Computed values

formula & symmetry & system & functional & remark & result \\
\hline
V3PdCu & I4mm & - & PET-OMat-S (machine-learned potential) & - & Voigt–Reuss–Hill shear modulus 49.95 GPa; Young's modulus E in the Hill approximation 136.9 GPa; C$_{11}$ 229.2 GPa; C$_{12}$ 157.7 GPa; C$_{13}$ 143.6 GPa; C$_{33}$ 234.5 GPa \\
Ca$_{2}$VInAl$_{2}$S$_{8}$ & P$\bar{4}$2m & - & DFT-PBEsol & - & Voigt–Reuss–Hill shear modulus 17.59 GPa; Young's modulus E in the Hill approximation 46.20 GPa; C$_{11}$ 63.57 GPa; C$_{12}$ 26.21 GPa; C$_{13}$ 19.72 GPa; C$_{33}$ 123.0 GPa \\
ZrCrAs & Pnma & - & MACE-MPA-0 (machine-learned potential) & - & Voigt–Reuss–Hill shear modulus 70.94 GPa; Young's modulus E in the Hill approximation 181.3 GPa; isotropic Poisson ratio (VRH) 0.278; longitudinal sound speed in the polycrystalline material 5.561 km/s; transverse acoustic velocity v$_{T}$ in polycrystalline form 3.083 km/s; elastic-constant Debye temperature T$_{D}$ 404.3 K \\
CdSc2SnO6 & R3 & - & DFT-r2SCAN & - & Voigt–Reuss–Hill shear modulus 68.43 GPa; Young's modulus E in the Hill approximation 181.3 GPa; C$_{11}$ 290.3 GPa; C$_{12}$ 151.8 GPa; C$_{13}$ 112.9 GPa \\
Cs$_{4}$IrS$_{4}$ & C2/m & - & DFT-PBEsol & not the ground state & Voigt–Reuss–Hill shear modulus 7.61 GPa; Young's modulus E in the Hill approximation 19.84 GPa; highest spin magnetic moment among all atomic sites 1.225 μB; isotropic Poisson ratio (VRH) 0.304; longitudinal sound speed in the polycrystalline material 2.428 km/s; transverse acoustic velocity v$_{T}$ in polycrystalline form 1.287 km/s \\
VRhPtPd & P4mm & - & PET-OMat-S (machine-learned potential) & - & Voigt–Reuss–Hill shear modulus 78.98 GPa; Young's modulus E in the Hill approximation 209.5 GPa; C$_{11}$ 353.7 GPa; C$_{12}$ 101.3 GPa; C$_{13}$ 149.2 GPa; C$_{33}$ 302.8 GPa \\
Mn4CuC2As & P-6m2 & on the lattice of Mn4AuC2As & PET-OMat-S (machine-learned potential) & - & Voigt–Reuss–Hill shear modulus 42.75 GPa; Young's modulus E in the Hill approximation 115.0 GPa; C$_{11}$ 224.1 GPa; C$_{12}$ 108.3 GPa; C$_{13}$ 85.52 GPa; C$_{33}$ 146.8 GPa \\
Mn$_{4}$CoAl$_{5}$ & P4/mmm & - & PET-OMat-S (machine-learned potential) & - & Voigt–Reuss–Hill shear modulus 91.10 GPa; Young's modulus E in the Hill approximation 226.3 GPa; C$_{11}$ 305.2 GPa; C$_{12}$ 62.98 GPa; C$_{13}$ 104.0 GPa; C$_{33}$ 184.6 GPa \\
RbGdSeS & P2/m & on the lattice of CsGdSeS & DFT-HSE06 & - & Voigt–Reuss–Hill shear modulus 20.09 GPa; Young's modulus E in the Hill approximation 49.01 GPa; highest spin magnetic moment among all atomic sites 7.028 μB; isotropic Poisson ratio (VRH) 0.220; longitudinal sound speed in the polycrystalline material 3.475 km/s; transverse acoustic velocity v$_{T}$ in polycrystalline form 2.083 km/s \\
Ni$_{5}$Au$_{2}$Sb & I4/mmm & same cell size and shape as Ni$_{5}$Mn$_{2}$Sb & MACE-MPA-0 (machine-learned potential) & - & Voigt–Reuss–Hill shear modulus 76.84 GPa; Young's modulus E in the Hill approximation 211.1 GPa; C$_{11}$ 356.1 GPa; C$_{12}$ 255.6 GPa; C$_{13}$ 249.1 GPa; C$_{33}$ 300.4 GPa \\
Mg$_{2}$LaTaO$_{6}$ & R3 & - & MACE-MPA-0 (machine-learned potential) & - & Voigt–Reuss–Hill shear modulus 57.58 GPa; Young's modulus E in the Hill approximation 148.4 GPa; C$_{11}$ 215.8 GPa; C$_{12}$ 93.45 GPa; C$_{13}$ 61.93 GPa; C$_{33}$ 195.0 GPa \\
KBaBi & P$\bar{6}$2m & - & N12 & - & Voigt–Reuss–Hill shear modulus 10.67 GPa; Young's modulus E in the Hill approximation 26.85 GPa; C$_{11}$ 30.12 GPa; C$_{12}$ 12.05 GPa; C$_{13}$ 11.92 GPa; C$_{33}$ 35.11 GPa \\